Simulation summary

We ran r2SCAN on the (110) face of Ag2GeS3 (space group P21/c) and found that its surface formation energy is 0.3 J m⁻².

We ran r2SCAN on the (111) surface of DyTaN2 (space group Pnma) and found that its surface formation energy is 1.8 J m⁻².

When the (10-1) face of Ag2ZnSiO4 (space group Pc) is calculated with r2SCAN, the surface formation energy is 0.8 J m⁻².

When the (0001) face of YZnGe (space group P63/mmc) is calculated with r²SCAN+rVV10, the surface formation energy is 1.7 J m⁻².

We ran r2SCAN on the (211) surface of Ni3In (space group Pm-3m) and found that its surface formation energy is 1.7 J m⁻².

We ran r2SCAN on the (010) face of Hg3Se2S (space group Cc) and found that its surface formation energy is 0.2 J m⁻².

When the (100) face of Bi2TeSe2 (space group Pnma) is calculated with r²SCAN+rVV10, the surface formation energy is 0.2 J m⁻².

When the (30-32) face of CaLa2Cu6 (space group P6/mmm) is calculated with r2SCAN, the surface formation energy is 1.0 J m⁻².

We ran r2SCAN on the (201) face of Sr3La4O9 (space group Cc) and found that its surface formation energy is 0.9 J m⁻².

When the (11-20) face of wurtsalt ZnZrN2 is calculated with r²SCAN+rVV10, the surface formation energy is 1.9 J m⁻².

When the (211) face of Ir (iridium) is calculated with r2SCAN, the surface formation energy is 3.0 J m⁻².

When the (100) face of Cu2SiSeS2 (space group Imm2) is calculated with r²SCAN+rVV10, the surface formation energy is 0.5 J m⁻².

We ran PBEsol on the (10-17) face of Y2Ni3Ir (space group R-3m) (spin-restricted) and found that its surface formation energy is 1.9 J m⁻².

We ran r2SCAN on the (111) face of Os (osmium) (space group Fm-3m) and found that its surface formation energy is 2.9 J m⁻².

We ran r²SCAN+rVV10 on the (0001) face of Co4Ni3 (space group P63/m) and found that its surface formation energy is 2.6 J m⁻².

We ran r2SCAN on the (01-11) surface of CdZn4S5 (space group P3m1) (remark: may be polar) and found that its surface formation energy is 0.6 J m⁻².

We ran r2SCAN on the (100) face of Te2O5 (ditellurium pentoxide) (space group P21) and found that its surface formation energy is 0.7 J m⁻².

When the (312) surface of Hf2Ge (space group I4/mcm) is calculated with r2SCAN, the surface formation energy is 2.1 J m⁻².

When the (0001) face of CuFeO3 (space group R-3) is calculated with r²SCAN+U, the surface formation energy is 1.1 J m⁻².

We ran r2SCAN on the (210) face of C15b CaMgNi4 and found that its surface formation energy is 1.6 J m⁻².

When the (10-11) face of Ti2HgN (space group P63/mmc) is calculated with r2SCAN, the surface formation energy is 1.8 J m⁻².

When the (310) face of Hg3BeTe4 (space group P-43m) is calculated with r²SCAN+rVV10 (remark: perhaps lowered by a distortion), the surface formation energy is 0.3 J m⁻².

When the (152) face of V5C2 (space group C2/m) is calculated with r2SCAN, the surface formation energy is 3.1 J m⁻².

We ran r2SCAN on the (010) face of Ti4N (space group Cmmm) and found that its surface formation energy is 2.2 J m⁻².

When the (210) face of ZnAl2GeN4 (space group Pmn21) is calculated with r²SCAN+rVV10, the surface formation energy is 2.4 J m⁻².

When the (20-1) surface of YSb3S6 (space group P21/m) is calculated with r²SCAN+rVV10 (remark: perhaps lowered by a distortion), the surface formation energy is 0.3 J m⁻².

When the (001) surface of K3NaRu2O8 (space group C2/c) is calculated with r2SCAN, the surface formation energy is 0.4 J m⁻².

We ran r2SCAN on the (102) face of AgZn2InSe4 (space group I-42m) and found that its surface formation energy is 0.4 J m⁻².

We ran r²SCAN+rVV10 on the (100) face of CaZn4Te5 (space group I-4m2) and found that its surface formation energy is 0.4 J m⁻².

We ran r2SCAN on the (01-12) face of Sb3Te2 (space group R-3m) and found that its surface formation energy is 0.1 J m⁻².

When the (210) surface of Sr6ZrO8 (space group Fm-3m) is calculated with r2SCAN, the surface formation energy is 1.1 J m⁻².

When the (100) surface of PbPd2O4 (space group I41/a) is calculated with PBEsol, the surface formation energy is 1.2 J m⁻².